{"formula": "ordered K0.5Li0.5Sn", "sg": "I41/acd, #142", "xc": "DFT (LDA)", "formation energy [eV/atom]": -0.26}
{"formula": "Au3Sn", "sg": "P63/mmc, #194", "case": "(10-13) face", "xc": "r2SCAN+rVV10", "work function Φ [eV]": 4.74}
{"formula": "InSi18As6", "sg": "P1, #1", "xc": "DFT (r2SCAN)", "shear modulus [GPa]": 40, "Young's modulus [GPa]": 102}
{"formula": "NaTcO4 (sodium pertechnetate)", "sg": "Cmcm, #63", "xc": "DFT (r2SCAN)", "theoretical density [g/cm³]": 3.17, "signed distance to the hull of all other phases (positive above) [meV/atom]": 9, "cohesive energy [eV/atom]": 4.88}
{"formula": "Cs12(HF)(SH)6(SeH)4Te", "sg": "Pm, #6", "case": "(10-1) face", "xc": "r2SCAN+rVV10", "γ_surf [J m-2]": 0.23}
{"formula": "Ta2Ru8Ga7Ge", "sg": "Amm2, #38", "case": "(001) face", "xc": "the study of adsorption in HSE06+D4 (starting from r2SCAN's structures)", "remark": "on one of two sides that nearly tie", "H adsorption energy (HSE06+D4) [eV]": -0.57, "CO adsorption energy (HSE06+D4) [eV]": -0.40, "E_ads(H) − E_ads(CO) (HSE06+D4) [eV]": -0.17}
{"formula": "LiNi4Co4Ga3O16", "sg": "C2", "xc": "DFT (r2SCAN)", "formation energy [eV/atom]": -1.54}
{"formula": "LiCuP2N4", "sg": "P2221, #17", "xc": "DFT (r2SCAN)", "formation energy [eV/atom]": -0.62}